Computed values

According to BEEF-vdW, AgNi4Pt5 in P4/mmm (remark: doubtful: it includes the strain energy of another functional's geometry) has a formation energy of -0.03 eV/atom.
According to r2SCAN, InMnY in C2/m has a formation energy of -0.05 eV/atom.
According to PBEsol, YAl5B2N8 in P3m1 has a formation energy of -1.10 eV/atom.
According to PET-MAD-S 1.6+D3(BJ) (machine-learned potential), Hg2SnSiP4 in Ama2 has a formation energy of -0.03 eV/atom.
According to PBEsol, Ti3PtAu2 in P4/mmm has a formation energy of -0.50 eV/atom.
At the TM level, ZrB12 in Fm-3m shows a formation energy of -0.24 eV/atom.
At the MACE-MPA-0 (machine-learned potential) level, Ta2TiC in Cmmm shows a formation energy of -0.37 eV/atom.
According to r2SCAN, LaCdSrBaTe4 in Imma (Imma ordered phase, 100% dissimilar pairs) has a formation energy of -1.52 eV/atom.
According to PET-OMat-S (machine-learned potential), ZnNi2Co in P4/mmm has a formation energy of -0.02 eV/atom.
At the MS-B86bl level, K3NaAg2SbBi in Imm2 (remark: doubtful: it includes the strain energy of another functional's geometry) shows a formation energy of -0.34 eV/atom.
At the r2SCAN level, PtSeO4 in Cmcm shows a formation energy of -0.57 eV/atom.
According to BEEF-vdW, W4NbS9Te in R3m (remark: doubtful: it includes the strain energy of another functional's geometry) has a formation energy of -0.76 eV/atom.
At the HSE06 level, CsHg2AlTe4 in I222 shows a formation energy of -0.60 eV/atom.
At the r2SCAN level, Al3InPAs3 in Pmm2 shows a formation energy of -0.58 eV/atom.
According to PET-OMat-S (machine-learned potential), Ru4WV5 in P4/mmm has a formation energy of -0.22 eV/atom.
According to PET-OMat-S (machine-learned potential), CdCuZn2Se4 in I-42m has a formation energy of -0.50 eV/atom.